First-principles data

Compound & Symmetry & System & Theory & Remark & Result & expt. \\
\hline
Y3Se2(11-20) surface & R-3m & 3.9 Å thick & r2SCAN meta-GGA & - & E_vac − EF 3.02 eV & - \\
MgYAl4(100) surface & Immm & 11.2 Å thick & HSE06 hybrid DFT & - & computed bandgap energy 0.00 eV & - \\
CrIrAl2(110) surface & Fm-3m & 6.4 Å thick & BEEF-vdW & - & net spin moment 0.86 μ_B/atom & - \\
LaIrAl & Pnma & neutral iridium monovacancy, 24 atoms/cell & r2SCAN meta-GGA & - & mean density of states in a window of roughly ±0.4 eV centred on EF 0.577 states/eV per atom & - \\
TaWN2(110) surface & Cmc21 & 8.1 Å thick & r2SCAN meta-GGA & - & E_vac − EF 3.79 eV & - \\
RhPtCu4(110) surface & P4/mmm & 3.8 Å thick & r2SCAN meta-GGA & - & mean density of states in a window of roughly ±0.2 eV centred on EF 1.034 states/eV per atom & - \\
Mo3Ni & Pm-3n & tantalum-on-molybdenum substitution, 1/24 substitution & HSE06 hybrid DFT & - & mean density of states in a window of roughly ±0.4 eV centred on EF 0.795 states/eV per atom & - \\
ScZr8 & - & (001) film, ~9 Å thick & r2SCAN meta-GGA & - & mean density of states in a window of roughly ±0.2 eV centred on EF 1.344 states/eV per atom & - \\
Pd2Ni2Zn3 & R-3m & (001) surface, 12.0 Å film & HSE06 hybrid DFT & - & computed bandgap energy 0.00 eV & - \\
LaNiAs2 & P4/nmm & - & PET-OMat-S (machine-learned potential) & - & formation energy per atom -0.90 eV per atom & - \\
TaW2Mo2(0001) surface & R-3m & 4.6 Å thick & DFT (PBEsol) & - & mean density of states in a window of roughly ±0.2 eV centred on EF 1.151 states/eV per atom & - \\
LaSc2In3 & P4/mmm & - & TM & - & mean density of states in a window of roughly ±0.2 eV centred on EF 0.636 states/eV per atom & - \\
Ca2Cu4Zn3Al & P-4m2 & - & HSE06 hybrid DFT & - & mean density of states in a window of roughly ±0.4 eV centred on EF 0.352 states/eV per atom & - \\
Pb3Zr2TiO9 & Cm & bismuth-on-lead substitution (7-fold site), 1/9 substitution & RS-DDH & - & computed maximum gap around the Fermi energy 2.934 eV; net μ_spin per cell 1 μB; max. atomic spin moment ms 0.699 μB & - \\
Pd3Sn(100) surface & I4/mmm & 6.1 Å thick & DFT (PBEsol) & - & E_vac − EF 4.72 eV & - \\
HfNbAu & P4/nmm & (100) surface, 5.1 Å film & DFT (PBEsol) & - & surface energy 2.24 J/m2 & - \\
In2GaAl3P6 & P3m1 & - & r2SCAN meta-GGA & - & lattice parameter along the a axis 3.955 angstrom; c-axis length 19.59 angstrom & - \\
μ-Nb7Fe6(10-11) surface & - & 12.6 Å thick & r2SCAN+rVV10 & doubtful: it includes the strain energy of another functional's geometry & surface energy 2.96 J/m2 & - \\
CuBiS2(100) surface & Fdd2 & 7.6 Å thick & r2SCAN meta-GGA & - & computed Eg (direct) 0.989 eV & bulk CuBiS2 (Pnma): band gap 1.65 eV (approximate value) \\
CsAuZnSe2 & Cmme & aluminum-on-zinc substitution, doped with 12.5% aluminum & r2SCAN meta-GGA & - & lattice parameter along the a axis 6.320 angstrom; b 13.76 angstrom; c-axis length 6.748 angstrom; average distance from the impurity site to the 4 nearest atoms 2.422 angstrom; relative change in volume per atom 0.190 % & - \\
Ti4AlCN2 & P63/mmc & phosphorus-on-nitrogen substitution, doped with 25% phosphorus & AM05 & - & mean density of states in a window of roughly ±0.4 eV centred on EF 0.443 states/eV per atom & - \\
Ba2CN2BrI & Cm & neutral carbon-on-bromine antisite defect, 28 atoms/cell & TASK & doubtful: differences from other cells or methods may come from unequal k-meshes, smearings or other settings & max. atomic spin moment ms 1.230 μB & - \\
ZrNbFe2P2 & Pmn21 & - & MS0 & - & mean density of states in a window of roughly ±0.4 eV centred on EF 0.573 states/eV per atom & - \\
Sc3Ir2Zn(101) surface & P4/mmm & 9.1 Å thick & HSE12 & doubtful & mean density of states in a window of roughly ±0.2 eV centred on EF 0.332 states/eV per atom & - \\
Hf2Ru6C & Fm-3m & - & DFT (PBEsol) & - & computed bandgap energy 0.00 eV & - \\
HfSn3S5Se3 & Pm & sheet, thickness 1 layer & r2SCAN+rVV10+SOC & - & electron affinity χ 5.71 eV & - \\
Ta6MoC7 & C2/m & - & r2SCAN meta-GGA & - & mean density of states in a window of roughly ±0.4 eV centred on EF 0.320 states/eV per atom & - \\
PtPd5(11-20) surface & P-6m2 & 6.8 Å thick & DFT (PBEsol) & - & mean density of states in a window of roughly ±0.2 eV centred on EF 2.078 states/eV per atom & - \\
Hf5CdSi4 & P1 & short dopant–dopant distance & MACE-MPA-0 (machine-learned potential) & - & defect–defect interaction energy (negative if attractive) 1.464 eV & - \\
Mg2Ir3Sb(10-10) surface & P-3m1 & 7.7 Å thick & r2SCAN+SOC & - & E_vac − EF 4.19 eV & - \\
TiNi12 & I4/mmm & neutral nickel monovacancy (12-fold site), supercell size: 26 atoms, chemical potential limit: Ti-rich & r2SCAN meta-GGA & doubtful & energy of formation 1.13 eV & - \\
Fe2Ga2S5 & P63/mmc & sheet, thickness 1 layer & r2SCAN+rVV10 & not the ground state & E_vac − EF 4.15 eV & - \\